Computed values

Crystal	Symmetry	Case	Method	Remark	CBM depth below vacuum [eV]
CeCoC2	Cc	(010) surface, 5.2 Å film	HISS	doubtful: this k-mesh is coarse for a metal	2.7
In₃P₂As	Pmn2₁, orthorhombic	(100) slab, film 10.5 angstroms in thickness	HSE06 hybrid DFT	-	3.9
CoPS	P2₁/c, monoclinic	(010) slab, film 8.0 angstroms in thickness	r2SCAN meta-GGA	-	5.0
AgSbS₂	P2/c, monoclinic	(001) slab, film 10.8 angstroms in thickness	r2SCAN meta-GGA	-	4.0
SnGe4Se4Te	R3m	(11-20) surface, 6.0 Å film	HSE06 hybrid DFT	-	4.1
ScPS₄	-	nanosheet	r2SCAN+rVV10	-	4.5
HgGeSe	P3m1, trigonal	(112̄0) slab, film 5.9 angstroms in thickness	MS0	-	3.8
ZrSnSe₄	Imm2, orthorhombic	nanosheet, layer count 1	vdW-DF2	doubtful	5.1
SrPb₂F₆	Immm, orthorhombic	(110) slab, film 10.1 angstroms in thickness	HSE06 hybrid DFT	-	1.7
Sb2OS2	Cmc21	(110) surface, 7.4 Å film	HSE06 hybrid DFT	-	3.4
Ba₂CaMoO₆	C2/m, monoclinic	(010) slab, film 5.9 angstroms in thickness	r2SCAN meta-GGA	doubtful	2.0
InGaS₂	Cm, monoclinic	nanosheet, 3L	mBEEF	doubtful	3.6
RbSb	P212121	(001) surface, 12.7 Å film	vdW-DF-cx	-	0.9
Cs₂Ga₃	I4/mmm, tetragonal	(101) slab, film 5.8 angstroms in thickness	r2SCAN meta-GGA	-	1.0
LaAs₂	P2₁/c, monoclinic	(001) slab, film 20.3 angstroms in thickness	r2SCAN meta-GGA	-	3.3
MgZn₃S₃Se	P3m1, trigonal	(112̄0) slab, film 3.9 angstroms in thickness	DFT-LDA	-	3.4
ScBN₂	P3m1, trigonal	(112̄0) slab, film 4.6 angstroms in thickness	GGA-PBEsol	-	2.0
Na₃BrI₂	Immm, orthorhombic	(100) slab, film 11.0 angstroms in thickness	rSCAN	-	2.1
Ba2SnTe3	C2/c	(001) surface, 4.5 Å film	WC	-	2.7
Ga₂SeS	Cm, monoclinic	nanosheet, layer count 1	TASK	doubtful	2.9
CdSnAsSb	Cc, monoclinic	(010) slab, film 17.9 angstroms in thickness	PBEsol+D3(BJ)	-	4.4
Hf₄S₇Se	-	nanosheet	HSE12	-	4.9
Cs₂InCrI₆	Fm3̄m, cubic	(110) slab, film 16.6 angstroms in thickness	r2SCAN meta-GGA	not the ground state	5.0
SiSn	P3̄m1, trigonal	(101̄0) slab, 7.3 Å slab, dangling bonds saturated with H	DFT-LDA	-	3.7
Zn₅S₂SeTe₂	R3m, rhombohedral	(112̄0) slab, film 4.0 angstroms in thickness	r2SCAN meta-GGA	-	2.8
NpI₃	Cmcm, orthorhombic	nanosheet, 3L	rVV10	-	4.6
SnGe	P63mc	(10-10) surface, 3.7 Å film, hydrogen-capped	HSE06 hybrid DFT	-	3.4
CaSnO₃	-	(110)-oriented film, roughly 12 angstroms thick, using the ordered phase's crystallographic axes	r2SCAN meta-GGA	-	3.6
B₅As₃Sb₂	C2, monoclinic	(100) slab, film 7.8 angstroms in thickness	GGA-PBEsol	-	4.9
AgZnInSe₃	Cm, monoclinic	(010) slab, film 4.1 angstroms in thickness	optB88-vdW	-	4.2
AuNbS₃	P2₁/m, monoclinic	nanosheet, 2L	rVV10	-	5.6
Mo₃S₅Te	-	nanosheet	r2SCAN-L	doubtful	3.8